Calculated properties

Crystal	Case	Theory	Remark	Result
oxygen vacancy in amorphous indium–gallium oxide (In:Ga atomic ratio 1:1)	structure 8, 180 atoms per cell, EF = EC, μ = ½E(O₂)	HISS	a learned potential made the glass; not checked against measurements; corrected for the glass's own relaxation	E_form (q = +2, most stable site) 2.76 eV
interstitial H in amorphous InGaZnO4 (cooled at 270 K/ps)	168-atom sample no. 8, Fermi level at the conduction band minimum, against ½H2	hybrid DFT (HSE06)	a learned potential made the glass; not checked against measurements; includes a lasting rearrangement of the glass	minimum formation energy across sites in the -1 charge state (O–H configuration with two electrons trapped nearby) -0.34 eV